DFT results

Ca$_2$MgO$_3$ (space group P$\bar{3}$m1, trigonal), Va$_\text{Ca}$; the study of a defect (r2SCAN, against HSE06's band edges, with one trapped carrier's self-interaction removed); defect's formation energy in mid-gap, under the growth that favours it: -0.18 eV
PdGe$_{64}$ (space group R$\bar{3}$m, rhombohedral), Cl$_\text{i}$; the study of a defect (r2SCAN, against HSE06's band edges); defect's formation energy in mid-gap, under the growth that favours it: 2.85 eV; interstitial's formation energy in mid-gap, from its element: 1.48 eV
ZrAu2 (space group I4/mmm), (110) surface; DFT (r2SCAN); surface energy: 1.21 J/m2
Hg$_2$SnGeAs$_4$ (space group I$\bar{4}$, tetragonal); r2SCAN+rVV10; density: 6.98 g/cm³; energy above competing phases: 38 meV/atom; cohesive energy: 2.67 eV/atom; states at Fermi level: 0.00 per eV per atom
Ba$_2$SeO$_5$ (space group Pnma, orthorhombic), (001) surface; HSE06, as a correction to r2SCAN (remark: the crystal distorts in a learned potential); ionisation energy by HSE06 at the most stable face: 6.59 eV; electron affinity by HSE06: 1.96 eV
MgZrO$_3$ (space group R3c, rhombohedral), (11$\bar{2}$0) surface; DFT (r2SCAN); surface energy: 1.67 J/m2
MgPdF$_6$ (space group R$\bar{3}$, rhombohedral); DFT (r2SCAN); calculated least direct gap: 2.45 eV
CrB4 (space group Pnnm); r2SCAN+rVV10; net magnetic moment: 0.00 μB/atom
Nb$_3$W$_2$B$_6$ (space group Cmmm, orthorhombic), (151) surface; DFT (r2SCAN); surface energy: 2.84 J/m2
MgMo2O7 (space group P21/c), interstitial Zn; DFT (r2SCAN); voltage for one added Zn atom: -0.47 V; volume that one added Zn atom takes up: -14.8 Å³; change of the cell's net moment with one Zn atom added: 0.00 μB
CaMoO$_4$ (space group P4/nbm, tetragonal), neutral Va$_\text{O}$, O-rich; DFT (r2SCAN); formation energy: 4.85 eV
KLuTe$_2$ (space group R$\bar{3}$m, rhombohedral); r2SCAN+rVV10; net magnetic moment: 0.00 μB/atom
ThRh$_3$As$_2$ (space group C2/m, monoclinic), (100) surface; DFT (r2SCAN); surface energy: 1.29 J/m2
BiPtS (space group P2$_1$3, cubic); r2SCAN+rVV10; formation energy: -0.38 eV/atom
YSc$_3$O$_6$ (space group P2$_1$/m, monoclinic); r2SCAN (on a learned potential's structures, which DFT didn't relax again where its forces were small, with any size correction from that potential's own relaxations) (remark: here with no correction for the supercell's size); migration barrier for interstitial Cu along the easiest path: 1.176 eV
Fe3Pd8 (space group C2/m); DFT (r2SCAN); formation energy: -0.15 eV/atom
Nb$_3$CP (space group Cmcm, orthorhombic); DFT (r2SCAN); formation energy: -0.83 eV/atom
LaPTe$_4$ (space group P$\bar{1}$, triclinic); rev-vdW-DF2; density: 5.73 g/cm³; energy above competing phases: 217 meV/atom; states at Fermi level: 0.10 per eV per atom
MgV2Ru3 (space group P-3m1); r2SCAN+rVV10; density: 8.81 g/cm³; energy above competing phases: 29 meV/atom; cohesive energy: 5.61 eV/atom; states at Fermi level: 0.20 per eV per atom
Ga$_3$O$_3$(AsO$_4$) (space group R3m, rhombohedral), spin-unpolarized; r2SCANh; calculated band gap: 4.47 eV
YMoN$_3$ (space group C2/c, monoclinic); DFT (r2SCAN); density: 5.06 g/cm³; energy above competing phases: -63 meV/atom; cohesive energy: 5.93 eV/atom
CrSb$_2$ (space group Pnnm, orthorhombic), (101) surface; DFT (r2SCAN); adsorption energy of H by r2SCAN: 0.23 eV
AgIn$_2$AsSe$_2$ (space group I$\bar{4}$m2, tetragonal), (001) surface; DFT (r2SCAN); ionization energy: 5.34 eV
wurtzite GaAs; hybrid DFT (HSE06); calculated least direct gap: 1.44 eV; calculated band gap with spin-orbit coupling: 1.32 eV; vs experiment: GaAs (cubic, F-43m): band gap 1.42 eV (direct); GaAs (sphalerite, F-43m): band gap 1.42 eV (298 K)
LaSeS (space group P2$_1$/c, monoclinic), (100) surface; DFT (r2SCAN); surface energy: 0.63 J/m2
RhIr$_2$ (space group Immm, orthorhombic); DFT (r2SCAN); bulk modulus: 349 GPa
Ca$_6$ZrSe$_8$ (space group Fm$\bar{3}$m, cubic); r2SCAN+rVV10; formation energy: -2.17 eV/atom
YZrN2 (space group R-3m); DFT-PBEsol; volume: 12.8 Å³/atom
ZrCoAs (space group Pnma, orthorhombic); DFT (r2SCAN); density: 8.27 g/cm³; energy above competing phases: 35 meV/atom; cohesive energy: 5.28 eV/atom; states at Fermi level: 0.19 per eV per atom
Sr$_5$Bi$_3$O$_{12}$ (space group P$\bar{1}$, triclinic), (110) surface; DFT (r2SCAN); surface energy: 0.90 J/m2
Hg$_3$Mo$_2$O$_9$ (space group P2$_1$/m, monoclinic); hybrid DFT (HSE06); volume: 21.3 Å³/atom
La$_2$Ni$_3$IrGe$_4$ (space group P4mm, tetragonal); DFT (r2SCAN); volume: 17.6 Å³/atom